| formula | space group | case | theory | theoretical electronic band gap [eV] |
|---|---|---|---|---|
| Sr₂ZrSnO₆ | I4/m | (110) plane strained biaxially by +1% | SCAN | 4.68 |
| GeSc₂Sb₂Te₇ | P3m1 | - | rev-vdW-DF2 | 0.43 |
| Hg₂SnSe₂Te | P3m1 | at p = 1.5 GPa | WC | 0.00 |
| ScB4P5 | R3m | - | r2SCAN meta-GGA | 0.00 |